Calculated properties

gaseous HfF⁻, triplet, anion of: hafnium monofluoride by ωB97X-D3(BJ) (remark: more diffuse functions might bind the anion more; the ion is at best metastable) => zero-point energy 0.033 eV, harmonic wavenumber 539 cm-1
a-InZnO (In:Zn = 1:1), Zn atom (bonded to 4 O; 3.94 Å from the defect) at interstitial H (charge +1; as a hydroxyl; nearest metals Zn at 2.5 Å, Zn at 2.6 Å, Zn at 2.6 Å, Zn at 2.7 Å and Zn at 2.7 Å) by HSE06 on r²SCAN geometries (remark: such values missed their lab check; a learned potential made the glass; the structure isn't a minimum in HSE06; includes a lasting rearrangement of the glass) => quadrupole coupling C_Q of ⁶⁷Zn 14.3 MHz
clean (110) facet of Mo, reaction [C4H9S]* + TaCl5 → Cl* + [C4H9S]TaCl4* at a full inhibitor layer of butanethiol (bound by BuSH → C4H9S* + ½ H2; 5.9 per nm²), less one molecule per cell,, 10 Pa gas pressure, 1.54 nm² cell by transition-state theory on rev-vdW-DF2//r²SCAN+rVV10 (remark: not checked against measurements; from a constrained structure, not a true saddle; the top may be a constrained point on the way into the layer; with estimated vibrations) => log10 of the reaction probability per collision (400 °C) -11.1
thermal ALD cycle Ru(PF₃)₅/purge/O₃/purge/H₂/purge for Ru growth on Ru(0001), doses: 10 Pa for 2 s then 100 Pa for 10 s then 100 Pa for 10 s, with 5 s purges by a mean-field microkinetic model on RPBE//rev-vdW-DF2 (worse than guessing on published processes) (remark: this model missed its lab check; etching; that may be false, as this functional puts deposition too far uphill; etching may be this functional's error) => net Ru growth per cycle (400 °C) -1.1 atoms/nm²
SiHCl₂/NiSi(111) (Ni/Si termination, Cp precoverage 1.9 nm⁻²), supercell area of 1.54 nm² by rev-vdW-DF2 => net Bader charge on the adsorbate -0.36 e, work function change on adsorption 0.41 eV, highest harmonic wavenumber of the adsorbate 2147 cm-1
gas-phase dissociative electron attachment e⁻ + ZrCl2(NEtMe) → ZrCl2 + NEtMe⁻ by ωB97M-V//ωB97X-D3(BJ) (remark: not checked against measurements) => thermochemical threshold energy at 0 K 3.51 eV
pair of neutral Te and W atoms in vacuum, head-on approach along the lowest potential curve found, at the stated c.m. energy by scalar-relativistic LDA (remark: not checked against measurements) => distance of closest approach (at 300 eV) 0.996 Å, distance of closest approach (at 1000 eV) 0.746 Å, distance of closest approach (at 3000 eV) 0.551 Å
WC (tungsten monocarbide) (space group P6̄m2, #187), silicon diffusion via vacancies, C-substitutional, in a pair with V_C, rich limits at Δμ_i = 0 or zero vacancy formation energy, whichever is reached first, without other compounds by PBEsol on r²SCAN geometries (remark: the same calculation in r2SCAN missed its lab check; diffusion in real samples may be far faster) => activation energy of diffusion with equilibrium vacancies (W-rich) 5.27 eV, activation energy of diffusion with equilibrium vacancies (C-rich) 5.76 eV
Si dangling bond (backed by three N) with added O near the interface of SiO2 on Si3N4, 2.0 Å deep in a-Si₃N₄, measured from interface 1 by r²SCAN (remark: one site in one model; the glass itself may hold the carrier; a lower structure may be missing; the defect moves or rebonds away from this site; the same calculation in HSE06 missed its lab check) => transition level above valence band of amorphous Si3N4 (0/-1) 0.49 eV
h-BN-like Al₀.₈₃Sc₀.₁₇N with 33.3% Ga substitution on the cation sublattice, layers constrained to be planar, zero stress, one Al₂₄Ga₁₆Sc₈N₄₈ special quasirandom structure (SQS) by r²SCAN => lattice constant a 3.371 Å, lattice constant c 4.377 Å
amorphous SiO2 with 4.1 OH per nm², etch step (*O)2SiCl2 + HF(g) → (*O)SiCl2F + *OH (HF breaking the Si-O back bond; once the site has reacted with 1 HCl), at the Si that starts bonded to O at 1.60, O at 1.61, Cl at 2.02 and Cl at 2.04 Å, whose 1.61 Å bond breaks, 1.45 nm² cell by r²SCAN+rVV10 (remark: one patch of a glass that a learned potential made; one site of one small amorphous model; the surface is metastable, as it has a lower form) => Si-F distance at the transition state (a bond that the reaction forms) 1.94 Å, O-H distance at the transition state (a bond that the reaction forms) 1.24 Å, F-H distance at the transition state (a bond that the reaction breaks) 1.13 Å, Si-O distance at the transition state (a bond that the reaction breaks) 1.75 Å, lower bound on the transition state's imaginary frequency 667 cm-1
amorphous oxide with a metal composition of In:Ga:Zn = 1:1:4, O atom (bonded to 1 In, 1 Ga and 1 Zn; 2.95 Å from the defect) at an O vacancy holding one H (charge -1; as H on metal; the missing O was bonded to 1 In and 2 Zn; nearest metals Zn at 1.9 Å, Zn at 1.9 Å, In at 2.5 Å, Zn at 3.0 Å and Ga at 3.1 Å) by HSE06 on r²SCAN geometries (remark: such values missed their lab check; a learned potential made the glass; metals trap two of the electrons, and in HSE06 such forms are almost never as stable as charge +1; includes a lasting rearrangement of the glass) => quadrupole coupling C_Q of ¹⁷O 5.56 MHz
uncovered (110) face of tungsten, surface W atom (bonded to 10 W, and to 2 C and Ru of the adsorbate; level with the adsorbate-free surface's top heavy atom) beside reacted tricarbonyl(2,3-dimethylbutadiene)ruthenium (split into C8H10O2Ru (on W) and CO (on W)), adsorbed at an areal density of 0.88/nm² by RPBE ΔSCF on r²SCAN+rVV10 geometries (remark: its lab check passed, but had no case like this; other products may be lower) => core-level W 4f7/2 binding energy (from the Fermi level, calibrated to one measured line) 31.21 eV, core-level W 4f7/2 binding-energy shift (relative to the substrate's own line) -0.18 eV
amorphous oxide with a metal composition of In:Ga:Zn = 4:1:1, nearest metal to an H on metal at an O vacancy holding two H (charge 0) by HSE06 on r²SCAN geometries (remark: such values missed their lab check, which had only other elements; a learned potential made the glass; most sites include a lasting rearrangement of the glass) => size of the quadrupole coupling C_Q of ¹¹⁵In (mean over 5 sites where that is In) 204 MHz, size of the quadrupole coupling C_Q of ¹¹⁵In (lowest of 5 sites where that is In) 78 MHz, size of the quadrupole coupling C_Q of ¹¹⁵In (highest of 5 sites where that is In) 270 MHz, scatter (1σ) of the size of the quadrupole coupling C_Q of ¹¹⁵In (over 5 sites where that is In) 74 MHz
the gas-phase reaction [Ca(OMe)2]2 → 2 Ca(OMe)2 by CCSD(T)//PBE0-D3(BJ) (remark: not checked against measurements) => dissociation enthalpy at 298 K 244.8 kJ/mol
adsorbed CHCHCHCHCCHC on Rh(111) by optB88-vdW//rev-vdW-DF2 (remark: the same calculation in rev-vdW-DF2 missed its lab check) => formation energy (against CH4(g) and H2(g)) 6.56 eV